Computed values

compound, system, theory, remark, energy of the molecular precursor state relative to the gas-phase molecule plus the empty glass [eV]
amorphous hydrogenated silicon carbonitride (a-SiCN:H) containing 39 at.% hydrogen (Si36N22C28H54 model), "reaction Si-C + H2 → Si-H + H-C of one molecule with one Si-C bond, at one 1.89 Å Si–C bond selected for a low-energy product, attacked Si coordinated by 1 H, 1 N and 2 C, leaving C by 1 H and 3 Si at 90°, 110° and 146° to that bond", r2SCAN+rVV10, not checked against measurements; the glass is a bond-switching model, -0.10
organosilicate glass (SiCOH) with two methyl groups to three Si (modelled as Si27C18O45H54), "reaction Si-CH3 + HBr → Si-Br + CH4 of one molecule with one Si-CH3 bond, at one 1.83 Å bond picked as typical, with the attacked Si bonded to 3 O and 1 C, and the leaving C to 3 H and 1 Si at angles of 109°, 110° and 113° to the bond", PBE0-D3(BJ) on r2SCAN+rVV10 geometries, not checked against measurements; the glass is a bond-switching model, -0.45
hydrogenated amorphous SiC with 42 atomic percent hydrogen (simulated as Si40C44H60), "reaction Si-H + H2 → Si-H + H2 of one molecule with one Si-H bond, one site selected for low TS energy, d(Si–H) = 1.47 Å, attacked Si with 1 H and 3 C neighbors, leaving H with 1 Si", r2SCAN on r2SCAN+rVV10 geometries, not checked against measurements; the glass is a bond-switching model, 0.11
"amorphous Si28B6P4O75 (BPSG, 3 B : 2 P : 14 Si)", "reaction B-O + H2O → B-OH + H-O of one molecule with one B-O bond, at a representative 1.35 Å B–O bond, attacked B coordinated by 3 O, leaving O by 1 B and 1 Si, B–O–Si angle 142°", PBE0-D3(BJ) on r2SCAN+rVV10 geometries, not checked against measurements; the glass is a bond-switching model, -0.44
non-crystalline SiO2 of normal mass density from a bond-switching simulation, "reaction Si-O + HF → Si-F + H-O of one molecule with one Si-O bond, for one representative 1.63 Å Si–O bond, attacked Si coordinated by 4 O, leaving O by 2 Si, Si–O–Si angle 130°", rev-vdW-DF2 on r2SCAN+rVV10 geometries, not checked against measurements; the glass is a bond-switching model, -0.39
phosphosilicate glass (PSG) with P:Si = 1:8 (Si32P4O74 model), "reaction P=O + NH3 → P(NH2)-OH of one molecule with one P=O bond, at an individual P=O group chosen for a low-lying transition state, bond distance 1.45 Å, target P bearing 4 O, the group's O linked to 1 P", PBE0-D3(BJ) on r2SCAN+rVV10 geometries, not checked against measurements; the glass is a bond-switching model; other bonds change too, -0.51
OSG (SiCOH) with one methyl group per Si atom (modeled as Si22C22O33H66), "reaction Si-O + HF → Si-F + H-O of one molecule with one Si-O bond, at a typical Si–O–Si linkage of 133°, breaking bond 1.63 Å, target Si bonded to 3 O and 1 C, leaving O to 2 Si", r2SCAN on r2SCAN+rVV10 geometries, not checked against measurements; the glass is a bond-switching model, -0.16
organosilicate glass (SiCOH) with one methyl group to three Si (modelled as Si30C10O55H30), "reaction Si-O + HCl → Si-Cl + H-O of one molecule with one Si-O bond, at one 1.62 Å bond picked as typical, with the attacked Si bonded to 4 O, and the leaving O to 2 Si at an angle of 137° to the bond", r2SCAN on r2SCAN+rVV10 geometries, not checked against measurements; the glass is a bond-switching model, 0.05
amorphous SiBCN with 8 at.% H (Si28B24N54C8H10 model), "reaction B-C + H2 → B-H + H-C of one molecule with one B-C bond, single typical site: bond length 1.57 Å, B under attack with 2 N and 1 C neighbors, departing C with 2 B and 2 Si neighbors at 108°, 113° and 114° to the bond", PBE0-D3(BJ) on r2SCAN+rVV10 geometries, not checked against measurements; the glass is a bond-switching model; this glass's gap and easiest reactions may be those of defects, 0.28